Calculated properties

wz-Al0.75Sc0.25N with a cation-site La concentration of 16.7%, (0001) film, 0% epitaxial strain, one Al28Sc12La8N48 SQS supercell, single-domain state | LDA (remark: not checked against measurements) | e33 2.27 C/m2 | e31 -0.76 C/m2 | e15 -0.61 C/m2 | e31,f piezoelectric coefficient of a substrate-clamped film -2.12 C/m2
SnRh (P213, No. 198), r2SCAN-relaxed structure | r²SCAN | ρ₀λ figure of merit in the constant-mean-free-path approximation 46.6 ×10⁻¹⁶ Ω m²
[TeOF(OH)4]⁻ in aqueous solution, octahedrally coordinated, singlet spin state | B3LYP-D4/C-PCM with no outer waters | Te–F bond length 2.004 Å | d(Te–O_oxo) 1.855 Å | minimum Te–OH bond distance 1.975 Å | maximum Te–OH bond distance 1.997 Å
amorphous In-Ga-Zn-O (In:Ga:Zn = 1:3:6), O atom (bonded to 2 Ga and 1 Zn; 3.40 Å from the defect) at an O vacancy holding one H (charge -1; as H on metal; the missing O was bonded to 1 Ga and 3 Zn; nearest metals Zn at 1.4 Å, Zn at 1.4 Å, Zn at 1.6 Å, Zn at 3.4 Å and Zn at 3.4 Å) | r²SCAN (remark: such values missed their lab check; a learned potential made the glass; metals trap two of the electrons, and in HSE06 such forms are almost never as stable as charge +1) | ¹⁷O QCC (C_Q) 5.07 MHz | electric field gradient asymmetry parameter 0.12
substitutional Y on the Pd site in a freestanding pentagonal PdSe2 monolayer | rev-vdW-DF2 | most stable charge state for EF at midgap 0.00 e
two-atom system of uncharged B and Re in free space, head-on impact, CM-frame energies, lowest electronic state obtained | scalar-relativistic Hartree-Fock (remark: not checked against measurements; lacks spin-orbit coupling, which matters here) | distance of closest approach at 3 eV 1.481 Å | distance of closest approach at 10 eV 1.282 Å | distance of closest approach at 30 eV 1.070 Å | distance of closest approach at 100 eV 0.828 Å | distance of closest approach at 300 eV 0.618 Å
bcc Mo(110) / Al3-terminated C15 Al2La(111) junction, ordered bottom → top, 12:3 lateral supercell, strained ≤2.7%, close-packed directions in parallel | r²SCAN (remark: this method missed its lab check; an idealized interface) | work of adhesion between the lower Mo and the upper Al2La 3.69 J/m²
gas-phase dissociative electron attachment e⁻ + SbH2(SMe) → SbH(SMe) + H⁻ | PBE0-D3(BJ)//ωB97X-D3(BJ) (remark: not checked against measurements) | Eth (thermochemical, 0 K) 1.97 eV